Compound, Case, Theory, Remark, Shortest P-Si distance from the solute [Å], Shortest P-N distance from the solute [Å], Bader charge of the P solute [e], Voronoi volume of the P solute [Å³]
P_Ni at the NiSi2(111) (Si-terminated)/TiN(111) (N-terminated) coincidence interface, "most energetically favourable site, 1 impurity atom per 0.88 nm², cell matching 7:12, misorientation 10.9°, strain on TiN -2.8%/-2.8%", r2SCAN, "an idealized interface, with no sites tried inside the TiN", 2.28, 2.96, -1.55, 15.8